DFT results

Crystal & Symmetry & Theory & Shear elastic modulus [GPa] & Elastic modulus (E) [GPa] \\
\hline
Al$_{6}$Ni$_{3}$Ru$_{2}$ & I4/mmm, #139 & r2SCAN & 108 & 271 \\